First-principles data

Task: estimate the rev-vdW-DF2//r2SCAN+rVV10 result for CO on vicinal-silanol-terminated α-quartz SiO2(10-10) (7.6 silanols per nm²) (adsorbed without dissociation, 0.76/nm²) (remark: the same calculation in r2SCAN+rVV10 missed its lab check).
Answer: energy of adsorption, negative when adsorption is favorable -0.16 eV

Q: What does rev-vdW-DF2 give for the NO adsorbate on molybdenum (110) with ethylbenzene preadsorbed at an areal density of 1.7 nm⁻² (1.75 nm² cell, PhEt: ethylbenzene) (remark: this method missed its lab check on clean surfaces; the search may have missed a lower arrangement of the layer)?
A: The Ead (negative = bound) is -3.93 eV.